DFT results

DFT (r2SCAN) predicts that DyPtSi in Pnma has an electron-phonon resistivity at 300 K of 35.0 μΩ·cm.
DFT (r2SCAN) predicts that C49 HfSi2 in Cmcm has an electron-phonon resistivity at 300 K of 17.0 μΩ·cm. Measurements on HfSi2 (Cmcm) find a resistivity of 62 μΩ cm (bulk cast sputtering target).
DFT (PBEsol) predicts that Co4Al3Si in P4/mmm has an electron-phonon resistivity at 300 K of 7.0 μΩ·cm.
DFT (r2SCAN) predicts that SrPd5Ge2 in Immm has an electron-phonon resistivity at 300 K of 23.0 μΩ·cm.
DFT (r2SCAN) predicts that Sr2MgAu4Al3 in P-4m2 has an electron-phonon resistivity at 300 K of 34.0 μΩ·cm.
DFT (r2SCAN) gives NiCu7 in Fm-3m an electron-phonon resistivity at 300 K of 2.8 μΩ·cm.
DFT (r2SCAN) gives NiAs-type CuSn an electron-phonon resistivity at 300 K of 5.9 μΩ·cm.
DFT (r2SCAN) predicts that Pd5Cu4 in I4/mmm has an electron-phonon resistivity at 300 K of 5.2 μΩ·cm.